Relaxed structures from a DFT study of BH3 adsorbed on Ru(0001) precovered with 23.6 B per nm²

They can include metastable forms and reference structures, such as a clean host or a free molecule. Learned potentials proposed many of the starting structures, and made any amorphous part.

A slab (B25H3Ru64), relaxed in rev-vdW-DF2 with the first 32 atoms held:
92
Lattice="10.8425 0 0 -5.4212 9.3898 0 0 0 25" pbc="T T F"
Ru 0 1.565 6
Ru 2.711 1.565 6
Ru 5.421 1.565 6
Ru 8.132 1.565 6
Ru -1.355 3.912 6
Ru 1.355 3.912 6
Ru 4.066 3.912 6
Ru 6.777 3.912 6
Ru -2.711 6.26 6
Ru 0 6.26 6
Ru 2.711 6.26 6
Ru 5.421 6.26 6
Ru -4.066 8.607 6
Ru -1.355 8.607 6
Ru 1.355 8.607 6
Ru 4.066 8.607 6
Ru 1.355 0.783 8.138
Ru 4.066 0.783 8.138
Ru 6.777 0.783 8.138
Ru 9.487 0.783 8.138
Ru 0 3.13 8.138
Ru 2.711 3.13 8.138
Ru 5.421 3.13 8.138
Ru 8.132 3.13 8.138
Ru -1.355 5.477 8.138
Ru 1.355 5.477 8.138
Ru 4.066 5.477 8.138
Ru 6.777 5.477 8.138
Ru -2.711 7.825 8.138
Ru 0 7.825 8.138
Ru 2.711 7.825 8.138
Ru 5.421 7.825 8.138
Ru 0.029 1.575 10.249
Ru 5.395 1.6 10.238
Ru 8.124 1.581 10.204
Ru -1.348 3.884 10.237
Ru 6.808 3.9 10.249
Ru -0.002 6.289 10.237
Ru 2.697 6.289 10.2
Ru 5.451 6.27 10.233
Ru 2.689 1.57 10.252
Ru 1.391 3.912 10.28
Ru 4.047 3.906 10.264
Ru -2.725 6.261 10.256
Ru -4.044 8.61 10.31
Ru -1.355 8.59 10.276
Ru 1.389 8.585 10.281
Ru 4.053 8.587 10.274
Ru 9.547 0.738 12.323
Ru 6.737 0.761 12.291
Ru -1.345 5.498 12.337
Ru 1.353 5.501 12.335
Ru 4.095 5.491 12.306
Ru 4.075 0.8 12.363
Ru 0.048 3.14 12.364
Ru 5.377 3.119 12.384
Ru 5.491 7.756 12.433
Ru 1.284 0.782 12.523
Ru 6.758 5.427 12.531
Ru 0.022 7.853 12.491
Ru 8.135 3.051 12.565
Ru -2.724 7.796 12.561
Ru 2.702 3.254 12.683
Ru 2.727 7.9 12.68
B 8.121 1.36 13.719
B 2.737 6.133 13.787
B 2.689 1.609 13.935
B -1.218 3.83 13.871
B 6.582 3.817 14.021
B 5.041 9.149 14.032
B -1.235 6.913 14.06
B -1.297 8.579 14.103
B 5.584 0.099 14.186
B 4.153 2.459 14.16
B 8.072 4.484 14.222
B 5.196 5.42 14.188
B -2.863 6.245 14.222
B 0.241 4.529 14.28
B 3.602 4.592 14.258
B 1.865 4.724 14.304
B -4.266 8.391 14.262
B 1.789 9.334 14.257
B 3.457 9.34 14.332
B -2.9 9.354 14.3
B 6.276 6.672 14.374
B -1.361 5.352 14.636
B 4.018 0.783 14.661
B 5.07 3.718 14.859
B 6.64 3.675 15.801
H 7.063 2.588 16.103
H 5.292 3.524 16.123
H 6.893 4.629 16.487

A slab (B25H3Ru64), relaxed in rev-vdW-DF2 with the first 32 atoms held:
92
Lattice="10.8425 0 0 -5.4212 9.3898 0 0 0 25" pbc="T T F"
Ru 0 1.565 6
Ru 2.711 1.565 6
Ru 5.421 1.565 6
Ru 8.132 1.565 6
Ru -1.355 3.912 6
Ru 1.355 3.912 6
Ru 4.066 3.912 6
Ru 6.777 3.912 6
Ru -2.711 6.26 6
Ru 0 6.26 6
Ru 2.711 6.26 6
Ru 5.421 6.26 6
Ru -4.066 8.607 6
Ru -1.355 8.607 6
Ru 1.355 8.607 6
Ru 4.066 8.607 6
Ru 1.355 0.783 8.138
Ru 4.066 0.783 8.138
Ru 6.777 0.783 8.138
Ru 9.487 0.783 8.138
Ru 0 3.13 8.138
Ru 2.711 3.13 8.138
Ru 5.421 3.13 8.138
Ru 8.132 3.13 8.138
Ru -1.355 5.477 8.138
Ru 1.355 5.477 8.138
Ru 4.066 5.477 8.138
Ru 6.777 5.477 8.138
Ru -2.711 7.825 8.138
Ru 0 7.825 8.138
Ru 2.711 7.825 8.138
Ru 5.421 7.825 8.138
Ru 0.035 1.581 10.208
Ru 2.695 1.574 10.237
Ru 8.122 1.577 10.241
Ru -1.357 3.878 10.238
Ru -2.73 6.253 10.249
Ru -0.003 6.295 10.231
Ru 2.704 6.291 10.218
Ru -1.34 8.592 10.246
Ru 5.411 1.578 10.257
Ru 1.378 3.912 10.279
Ru 4.051 3.899 10.265
Ru 6.8 3.899 10.252
Ru 5.454 6.287 10.258
Ru -4.054 8.586 10.297
Ru 1.385 8.598 10.302
Ru 4.068 8.601 10.251
Ru 9.539 0.817 12.28
Ru -1.358 5.509 12.326
Ru 1.321 5.491 12.324
Ru 4.071 5.473 12.313
Ru 1.333 0.803 12.366
Ru 4.047 0.798 12.356
Ru 6.777 0.805 12.434
Ru 0.008 3.121 12.37
Ru 5.378 3.102 12.384
Ru 8.091 3.067 12.461
Ru 6.703 5.461 12.534
Ru -2.745 7.803 12.534
Ru 5.486 7.82 12.547
Ru -0.017 7.851 12.462
Ru 2.701 7.834 12.615
Ru 2.667 3.245 12.71
B -1.289 3.841 13.843
B 2.686 6.1 13.772
B 8.373 0.481 13.901
B 2.563 1.554 13.934
B 4.254 8.788 13.859
B 6.509 3.842 14.045
B -1.259 6.897 14.026
B 5.385 0.226 14.085
B -1.38 8.551 14.057
B 4.087 2.303 14.215
B 8.01 4.479 14.174
B -2.969 6.298 14.172
B 0.158 4.551 14.275
B 3.509 4.599 14.261
B 1.785 4.701 14.292
B 5.165 5.223 14.324
B -4.028 7.995 14.342
B -3.084 9.308 14.312
B 6.046 6.571 14.368
B 1.504 9.141 14.372
B 4.967 3.6 14.636
B -1.452 5.361 14.627
B 3.85 0.688 14.699
B 2.911 8.373 14.817
H 2.937 7.906 15.991
B 1.52 8.348 15.953
H 0.917 7.317 16.052
H 1.542 9.142 16.855

A slab (B25H3Ru64), relaxed in rev-vdW-DF2 with the first 32 atoms held:
92
Lattice="10.8425 0 0 -5.4212 9.3898 0 0 0 25" pbc="T T F"
Ru 0 1.565 6
Ru 2.711 1.565 6
Ru 5.421 1.565 6
Ru 8.132 1.565 6
Ru -1.355 3.912 6
Ru 1.355 3.912 6
Ru 4.066 3.912 6
Ru 6.777 3.912 6
Ru -2.711 6.26 6
Ru 0 6.26 6
Ru 2.711 6.26 6
Ru 5.421 6.26 6
Ru -4.066 8.607 6
Ru -1.355 8.607 6
Ru 1.355 8.607 6
Ru 4.066 8.607 6
Ru 1.355 0.783 8.138
Ru 4.066 0.783 8.138
Ru 6.777 0.783 8.138
Ru 9.487 0.783 8.138
Ru 0 3.13 8.138
Ru 2.711 3.13 8.138
Ru 5.421 3.13 8.138
Ru 8.132 3.13 8.138
Ru -1.355 5.477 8.138
Ru 1.355 5.477 8.138
Ru 4.066 5.477 8.138
Ru 6.777 5.477 8.138
Ru -2.711 7.825 8.138
Ru 0 7.825 8.138
Ru 2.711 7.825 8.138
Ru 5.421 7.825 8.138
Ru 0.019 1.581 10.244
Ru 2.705 1.582 10.226
Ru 5.387 1.595 10.222
Ru 8.12 1.586 10.201
Ru -1.359 3.875 10.245
Ru 6.811 3.9 10.246
Ru 0 6.286 10.241
Ru 2.698 6.29 10.213
Ru 5.46 6.281 10.237
Ru 1.393 3.908 10.285
Ru 4.048 3.909 10.271
Ru -2.73 6.244 10.251
Ru -4.053 8.601 10.315
Ru -1.353 8.591 10.277
Ru 1.381 8.58 10.271
Ru 4.058 8.577 10.284
Ru 9.515 0.74 12.326
Ru 6.742 0.767 12.272
Ru -1.358 5.488 12.348
Ru 1.346 5.495 12.339
Ru 4.093 5.507 12.314
Ru 4.066 0.81 12.373
Ru 0.053 3.14 12.372
Ru 5.39 3.125 12.364
Ru 1.338 0.797 12.464
Ru 6.731 5.499 12.505
Ru -2.714 7.812 12.488
Ru 5.504 7.822 12.527
Ru 0.017 7.851 12.491
Ru 8.117 3.024 12.603
Ru 2.718 3.261 12.729
Ru 2.706 7.896 12.688
B 8.104 1.302 13.758
B 2.725 6.155 13.791
B 10.702 0.092 13.869
B -1.21 3.818 13.876
B 2.65 1.561 13.95
B 6.555 3.892 13.997
B -1.242 6.898 14.038
B -1.385 8.556 14.051
B 5.512 0.066 14.209
B 4.159 2.339 14.222
B 8.093 4.477 14.189
B -2.855 6.224 14.225
B 1.72 9.306 14.201
B 0.232 4.552 14.287
B 1.858 4.723 14.307
B 3.582 4.676 14.27
B 5.267 5.336 14.283
B 3.461 9.236 14.319
B -3.045 9.28 14.343
B 6.281 6.669 14.363
B 5.02 3.678 14.608
B -1.363 5.344 14.648
B 3.942 0.702 14.695
B -4.466 8.378 14.696
B 4.951 9.295 15.531
H 3.764 8.749 15.603
H 5.569 8.29 15.997
H -0.39 0.883 16.219

A slab (B25H3Ru64), relaxed in rev-vdW-DF2 with the first 32 atoms held:
92
Lattice="10.8425 0 0 -5.4212 9.3898 0 0 0 25" pbc="T T F"
Ru 0 1.565 6
Ru 2.711 1.565 6
Ru 5.421 1.565 6
Ru 8.132 1.565 6
Ru -1.355 3.912 6
Ru 1.355 3.912 6
Ru 4.066 3.912 6
Ru 6.777 3.912 6
Ru -2.711 6.26 6
Ru 0 6.26 6
Ru 2.711 6.26 6
Ru 5.421 6.26 6
Ru -4.066 8.607 6
Ru -1.355 8.607 6
Ru 1.355 8.607 6
Ru 4.066 8.607 6
Ru 1.355 0.783 8.138
Ru 4.066 0.783 8.138
Ru 6.777 0.783 8.138
Ru 9.487 0.783 8.138
Ru 0 3.13 8.138
Ru 2.711 3.13 8.138
Ru 5.421 3.13 8.138
Ru 8.132 3.13 8.138
Ru -1.355 5.477 8.138
Ru 1.355 5.477 8.138
Ru 4.066 5.477 8.138
Ru 6.777 5.477 8.138
Ru -2.711 7.825 8.138
Ru 0 7.825 8.138
Ru 2.711 7.825 8.138
Ru 5.421 7.825 8.138
Ru 2.699 1.579 10.233
Ru 5.385 1.597 10.221
Ru 8.119 1.586 10.2
Ru -1.357 3.877 10.245
Ru 6.812 3.899 10.244
Ru 0 6.286 10.24
Ru 2.699 6.29 10.213
Ru 5.457 6.276 10.232
Ru 0.021 1.577 10.254
Ru 1.393 3.908 10.286
Ru 4.047 3.908 10.27
Ru -2.724 6.248 10.251
Ru -4.052 8.605 10.316
Ru -1.354 8.591 10.277
Ru 1.382 8.58 10.271
Ru 4.056 8.58 10.282
Ru 9.517 0.744 12.332
Ru 6.737 0.769 12.266
Ru -1.353 5.487 12.35
Ru 1.35 5.498 12.339
Ru 4.094 5.507 12.311
Ru 4.065 0.811 12.367
Ru 0.058 3.139 12.373
Ru 5.389 3.127 12.367
Ru 1.319 0.787 12.502
Ru 6.739 5.488 12.492
Ru -2.712 7.802 12.493
Ru 5.502 7.799 12.492
Ru 0.019 7.852 12.491
Ru 8.118 3.031 12.594
Ru 2.717 3.263 12.727
Ru 2.712 7.901 12.689
B 8.092 1.317 13.743
B 2.73 6.159 13.791
B 10.64 0.019 13.887
B -1.204 3.813 13.874
B 2.669 1.58 13.958
B 6.563 3.898 13.998
B -1.233 6.897 14.046
B -1.359 8.557 14.064
B 5.527 0.072 14.206
B 4.172 2.367 14.218
B 8.102 4.471 14.193
B -2.843 6.215 14.23
B 1.723 9.304 14.188
B 0.239 4.552 14.286
B 1.864 4.727 14.305
B 3.591 4.678 14.269
B 5.279 5.36 14.267
B -2.977 9.307 14.338
B 6.306 6.685 14.356
B 3.445 9.273 14.362
B -4.393 8.406 14.534
B 5.033 3.703 14.616
B -1.354 5.339 14.65
B 3.973 0.72 14.689
H 3.641 8.909 15.638
B 4.93 9.289 15.588
H -0.394 0.986 16.098
H 5.262 8.336 16.265

A slab (B25H3Ru64), relaxed in rev-vdW-DF2 with the first 32 atoms held:
92
Lattice="10.8425 0 0 -5.4212 9.3898 0 0 0 25" pbc="T T F"
Ru 0 1.565 6
Ru 2.711 1.565 6
Ru 5.421 1.565 6
Ru 8.132 1.565 6
Ru -1.355 3.912 6
Ru 1.355 3.912 6
Ru 4.066 3.912 6
Ru 6.777 3.912 6
Ru -2.711 6.26 6
Ru 0 6.26 6
Ru 2.711 6.26 6
Ru 5.421 6.26 6
Ru -4.066 8.607 6
Ru -1.355 8.607 6
Ru 1.355 8.607 6
Ru 4.066 8.607 6
Ru 1.355 0.783 8.138
Ru 4.066 0.783 8.138
Ru 6.777 0.783 8.138
Ru 9.487 0.783 8.138
Ru 0 3.13 8.138
Ru 2.711 3.13 8.138
Ru 5.421 3.13 8.138
Ru 8.132 3.13 8.138
Ru -1.355 5.477 8.138
Ru 1.355 5.477 8.138
Ru 4.066 5.477 8.138
Ru 6.777 5.477 8.138
Ru -2.711 7.825 8.138
Ru 0 7.825 8.138
Ru 2.711 7.825 8.138
Ru 5.421 7.825 8.138
Ru 0.029 1.577 10.25
Ru 5.388 1.606 10.235
Ru 8.121 1.581 10.198
Ru -1.361 3.879 10.248
Ru 6.811 3.897 10.245
Ru -0.008 6.284 10.227
Ru 2.693 6.29 10.203
Ru 5.448 6.269 10.23
Ru 2.695 1.567 10.253
Ru 1.394 3.913 10.287
Ru 4.045 3.908 10.269
Ru -2.722 6.258 10.255
Ru -4.046 8.61 10.305
Ru -1.359 8.598 10.286
Ru 1.382 8.577 10.277
Ru 4.051 8.588 10.272
Ru 9.537 0.745 12.32
Ru 6.735 0.75 12.287
Ru -1.353 5.498 12.349
Ru 1.337 5.505 12.339
Ru 4.096 5.498 12.313
Ru 4.096 0.81 12.422
Ru 0.045 3.142 12.367
Ru 5.379 3.129 12.388
Ru 5.479 7.763 12.433
Ru 1.272 0.763 12.501
Ru 6.74 5.477 12.479
Ru -0.011 7.839 12.475
Ru 8.122 3.043 12.566
Ru -2.724 7.808 12.571
Ru 2.698 3.273 12.705
Ru 2.722 7.904 12.677
B 8.114 1.354 13.716
B 2.721 6.148 13.782
B 2.626 1.584 13.881
B -1.218 3.821 13.869
B 6.543 3.906 13.968
B 5.043 9.165 14.027
B 5.603 0.003 14.072
B 4.146 2.404 14.14
B -1.26 6.908 14.101
B 8.076 4.467 14.193
B 3.59 4.646 14.247
B 5.239 5.361 14.243
B -2.877 6.223 14.248
B -1.296 8.556 14.194
B 0.23 4.544 14.282
B 1.856 4.732 14.308
B -4.287 8.384 14.279
B -2.928 9.348 14.341
B 1.798 9.336 14.266
B 3.461 9.339 14.33
B 6.275 6.66 14.379
B -1.378 5.335 14.648
B 3.978 0.775 14.7
B 5.054 3.697 14.836
B 4.544 2.328 15.956
H 5.364 3.447 16.07
H 5.378 1.592 16.424
H 3.567 2.587 16.6
